Computed values

crystal	space group	system	functional	remark	result
Cu1 S1	P6<sub>3</sub>mc	-	rev-vdW-DF2	-	density of states within about 0.2 eV of the Fermi level 0.788 states/eV per atom; mean Fermi velocity 4.273 10⁵ m/s; energy relative to the P63/mmc structure 31.93 meV/atom
Gd2 P1 Se1	R-3m	-	r²SCAN	doubtful	density of states within about 0.2 eV of the Fermi level 0.356 states/eV per atom
NbWC2	Pmm2	-	WC	-	density of states within about 0.2 eV of the Fermi level 0.631 states/eV per atom; mean Fermi velocity 3.597 10⁵ m/s
Ge2 In1 Sb1 Te5	R3m	-	revTPSS	doubtful	density of states within about 0.2 eV of the Fermi level 0.238 states/eV per atom
C1 N1 Nb1 Ta1	P4/mmm	-	r²SCAN	-	density of states within about 0.2 eV of the Fermi level 0.388 states/eV per atom; mean Fermi velocity 8.680 10⁵ m/s
Ge1 Ni3 Pt1 Si3	Pm	uniaxially strained by -3% along [100]	r²SCAN	-	density of states within about 0.2 eV of the Fermi level 0.297 states/eV per atom
B2 Co1 Fe1	Amm2	-	PBEsol	-	density of states within about 0.2 eV of the Fermi level 0.631 states/eV per atom; mean Fermi velocity 2.070 10⁵ m/s; spin polarisation near the Fermi level -34.61 %; largest spin moment on one atom 1.113 μB
Zn2SbBr	P3m1	-	PBEsol	-	density of states within about 0.2 eV of the Fermi level 0.163 states/eV per atom